HISS run on oxygen vacancy near the a-SiO2/a-InGaZnO4 interface (model 2), 1.2 Å into the a-InGaZnO4 from interface 1 (remark: one site in one model; one charge is only metastable; the defect moves or rebonds away from this site; an unsure charge correction; a lower structure may be missing; the same calculation in HSE06 missed its lab check) finished: transition level above valence band of amorphous InGaZnO4 (+2/+1) = 6.73 eV, transition level above valence band of amorphous InGaZnO4 (+2/0) = 4.70 eV